Compound; Space group; System; Method; Remark; Enthalpy of formation [eV/atom]
In2GaTe2S2; Pm; -; r2SCAN; doubtful: it includes the strain energy of another functional's geometry; -0.44
Al5GaAs2Sb4; C2; -; PET-OMat-S (machine-learned potential); -; -0.22
Hf3SiO8; Immm; -; LDA; doubtful: it includes the strain energy of another functional's geometry; -3.53
AuInO2; R-3m; -; r2SCAN; -; -1.20
Nb3MoS3Se2Te3; Pm; -; rev-vdW-DF2; -; -0.76
ordered LuSe0.75S0.25; Pm-3m; -; PBEsol+D3(BJ); doubtful: it includes the strain energy of another functional's geometry; -1.74
RuCo5; C2/m; -; PET-OMat-S (machine-learned potential); -; 0.11
SnPbSi2Ge4; I-4; -; PBEsol; -; 0.11
Sn4S7Se; Cm; sheet, 1 layer; PBE+D3; -; -0.34
ZrTiGe2Si2; C2; -; PBE; doubtful: it includes the strain energy of another functional's geometry; -0.47
ordered MoSe1.5Te0.5; Cm; 2D sheet, 1 monolayer; PBE; doubtful: it includes the strain energy of another functional's geometry; -0.56
Sn2GeSeTe2; P3m1; -; PET-OMAD-S (machine-learned potential); -; -0.27